DFT results

r²SCAN run on NaMoO2 (space group R-3m), (11-20) surface, 4.2 Å film finished: work function = 2.3 eV
revPBE run on B1 germanium carbide, (001) surface, 10.9 Å film finished: work function = 4.3 eV
PBE run on CrB-type CaSi (space group Cmcm), (001) surface, 7.7 Å film finished: work function = 3.1 eV
r²SCAN run on Fe3Co (space group Immm), (010) surface, 5.9 Å film finished: work function = 4.9 eV